DFT results

## gas-phase dissociative electron attachment e⁻ + SnMe3(OAc) → SnMe3 + OAc⁻
r2SCAN-D4//ωB97X-D3(BJ) results
remark: not checked against measurements
thermochemical onset at 0 K: 0.90 eV

## IL-type (ilmenite) AgNbO$_{3}$, stress-free, space group R-3
r2SCAN+rVV10 results
remark: not checked against measurements; the ilmenite-type cell's phonons weren't tested
mean distance between silver and its coordinating neighbours: 2.448 Å
effective coordination number of Ag: 5.7
mean distance between niobium and its coordinating neighbours: 1.971 Å
effective coordination number of Nb: 5.4